Trimethylgallium adsorbed on bare Mo(110) (1.12 nm² cell) was studied in transition-state theory on optB88-vdW//r2SCAN+rVV10 (remark: not checked against measurements; a lower, reacted state exists), where its Arrhenius E_des for intact molecular desorption at 250 °C equals 1.57 eV, its log10[k_des,mol (s⁻¹)] at 150 °C equals 0.5, its log10[k_des,mol (s⁻¹)] at 250 °C equals 4.1, its log10[k_des,mol (s⁻¹)] at 350 °C equals 6.5 and its log10[k_des,mol (s⁻¹)] at 450 °C equals 8.2.